Q: What does DFT (PBEsol) give for orthorhombic Ag$_2$Al (space group Cmcm, #63)?
A: The DOS near E$_F$ (about ±0.2 eV) is 0.281 states/eV per atom, the direction-averaged Drude plasma frequency is 7.439 eV and the mean ρ$_0$ × λ over crystal directions is 10.16 10⁻¹⁶ Ω m².